PBEsol gives a (010) slab of monoclinic TiZrN (space group #12) (7.9 Å film) a surface energy per unit area of 2.44 J m⁻².
HSE06 predicts that the (101) surface of Ca4PtAu (space group P4/mmm) (4.0 Å film) (remark: doubtful: it includes the strain energy of another functional's geometry) has a surface energy per unit area of 0.49 J m⁻².
PBEsol predicts that a (10-10) slab of trigonal Cu2Pd3Mg (space group #164) (14.7 Å film) has a surface energy per unit area of 1.86 J m⁻².
PBEsol predicts that a (001) slab of scheelite-type TcKO4 (space group #88) (12.6 Å film) has a surface energy per unit area of 0.15 J m⁻².
r²SCAN gives a (11-20) slab of rhombohedral ZnCuNiY (space group #160) (4.1 Å film) a surface energy per unit area of 1.43 J m⁻².
WC predicts that a (110) slab of pyrite-type PbO2 (space group #205) (7.6 Å film) (remark: doubtful: it includes the strain energy of another functional's geometry) has a surface energy per unit area of 0.94 J m⁻².
HSE06 gives a (001) slab of orthorhombic Fe2GeO5 (space group #63) (14.2 Å film) (remark: doubtful: it includes the strain energy of another functional's geometry) a surface energy per unit area of 1.47 J m⁻².
r²SCAN predicts that the (100) surface of ZnTe (space group P42/mnm) (18.5 Å film) has a surface energy per unit area of 0.19 J m⁻². In the lab, ZnTe (F-43m) shows a surface energy of 0.56 J/m² ((110) face, fracture energy, fracture experiments).
r²SCAN predicts that a (100) slab of tetragonal ZnHg2CdS4 (space group #121) (5.7 Å film) has a surface energy per unit area of 0.74 J m⁻².
PET-OMAD-S (machine-learned potential) predicts that the (100) surface of WP2 (space group Cmc21) (4.7 Å film) has a surface energy per unit area of 2.49 J m⁻².
HSEsol gives the (11-20) surface of TiCoSi4 (space group R-3m) (9.0 Å film) (remark: doubtful: it includes the strain energy of another functional's geometry) a surface energy per unit area of 2.07 J m⁻².
SevenNet-0 (machine-learned potential) predicts that a (001) slab of orthorhombic MoW6Ta5 (space group #71) (13.5 Å film) has a surface energy per unit area of 3.14 J m⁻².
r2SCAN+SOC predicts that a (010) slab of orthorhombic Zn5Pd (space group #65) (17.3 Å film) (remark: doubtful: it includes the strain energy of another functional's geometry) has a surface energy per unit area of 1.26 J m⁻².
r²SCAN gives the (110) surface of InNiSb (space group F-43m) (6.6 Å film) a surface energy per unit area of 0.72 J m⁻².
AM05 gives the (10-10) surface of LaAu2In (space group P63/mmc) (12.5 Å film) (remark: doubtful: it includes the strain energy of another functional's geometry) a surface energy per unit area of 1.28 J m⁻².
r²SCAN gives a (001) slab of monoclinic Pb2RuNaO6 (space group #14) (8.1 Å film) (remark: doubtful: the cells may differ in a second way, such as a distortion that only some of them made, so their differences needn't come from the stated change) a surface energy per unit area of 0.60 J m⁻².
PBEsol+D3(BJ) predicts that a (100) slab of monoclinic AlInTe3 (space group #14) (12.4 Å film) (remark: doubtful: it includes the strain energy of another functional's geometry) has a surface energy per unit area of 0.42 J m⁻².
r²SCAN gives a (110) slab of tetragonal AlRhRuNb (space group #99) (8.5 Å film) a surface energy per unit area of 2.19 J m⁻².
HSE06 gives a (110) slab of tetragonal Zn4Pd5Sc (space group #123) (9.0 Å film) (remark: doubtful: it includes the strain energy of another functional's geometry) a surface energy per unit area of 1.10 J m⁻².
PBEsol gives the (101) surface of Nb5Se4 (space group I4/m) (12.9 Å film) a surface energy per unit area of 1.50 J m⁻².
r2SCAN+rVV10 gives a (100) slab of tetragonal FeHf4 (space group #87) (7.7 Å film) (remark: doubtful: it includes the strain energy of another functional's geometry) a surface energy per unit area of 2.34 J m⁻².
PBEsol predicts that a (10-10) slab of hexagonal AlCu3Ti2 (space group #194) (4.3 Å film) has a surface energy per unit area of 2.03 J m⁻².
r²SCAN predicts that the (001) surface of TiNb10 (space group C2/m) (12.3 Å film) has a surface energy per unit area of 2.53 J m⁻².
r2SCAN+D3(BJ)-ATM predicts that a (100) slab of tetragonal MgB2S4 (space group #87) (13.5 Å film) has a surface energy per unit area of 0.46 J m⁻².